DFT results

| Formula | Case | Theory | Remark | C_Q(⁷¹Ga) [MHz] |
|---|---|---|---|---|
| amorphous InGaZnO4 | Ga atom (bonded to 4 O; 3.77 Å from the defect) at interstitial H (charge -1; as H on metal; nearest metals Zn at 1.6 Å, In at 2.0 Å, Zn at 2.5 Å, Zn at 2.5 Å and Ga at 3.0 Å) | LAK on r2SCAN geometries | such values missed their lab check; a learned potential made the glass; usually not the lowest form at this charge | 19.4 |